DFT results

compound, system, functional, remark, "initial-state chemical shift of the As 3d binding energy with respect to the defect-free host, averaged over 2 atoms located 3.4 Å from the center of the defect [eV]", "arsenic 3d initial-state core-level shift (CLS) in binding energy with respect to the pristine crystal, for the one atom with the lower value among 2 inequivalent types 5.3 Å from the center of the defect [eV]", "arsenic 3d initial-state chemical shift in binding energy, referenced to the perfect lattice and averaged over the 4 atoms in the higher-valued of 2 distinct sets lying 5.3 Å from the centre of the defect [eV]", "initial-state chemical shift of the As 3d binding energy with respect to the defect-free host, averaged over 2 atoms located 5.4 Å from the center of the defect [eV]", initial-state As 3d core-level binding energy shift relative to the pristine crystal for an atom 6.0 Å from the defect center [eV]
zincblende gallium monoarsenide, "pair made of a gallium-on-arsenic antisite and sulfur incorporated on the arsenic sublattice (Ga_As–S_As), in the q = -1 charge state", r²SCAN, such values missed their lab check; one k-point can split like atoms by about 0.3 eV, -0.26, -0.37, -0.04, -0.37, -0.03